With transition-state theory on r2SCAN+rVV10 (no better than guessing on published processes), we obtain for the initial uptake of PCl3 with no inhibitor on Ge(100)-(2×1):H with one H per dimer atom versus amorphous SiO2 with 4.1 OH nm⁻² (at 10 Pa precursor) (remark: this method missed its lab check on sticking probabilities; first steps on ideal surfaces, not a film's selectivity; one patch of a glass that a learned potential made; the limits are for a further step that takes 1 s or no time; the slab has a lower form; this approach missed its lab check on selectivity; uptake on H-terminated Ge is rough) a lower bound on log10 of the uptake rate on hydrogen-terminated germanium relative to SiO2 at 400 °C of -3.7, a lower bound on log10 of the uptake rate on hydrogen-terminated germanium relative to SiO2 at 500 °C of -4.9 and a lower bound on log10 of the uptake rate on hydrogen-terminated germanium relative to SiO2 at 600 °C of -5.8.